Simulation summary

compound  symmetry  system  method  result
CoScZr2 (121)  Pnma  no spin  r2SCAN  work function 3.25 eV
Ca8O40SnTi15  Cm  -  r2SCANh  formation energy -3.33 eV/atom
La3O6Sc  Ia-3  -  HSE06  calculated smallest direct band-gap energy Eg,dir 4.17 eV; calculated Eg (with SOC) 3.92 eV
As4Au2Ba (013)  Fddd  -  r2SCAN+rVV10  surface energy γ 0.67 J/m^2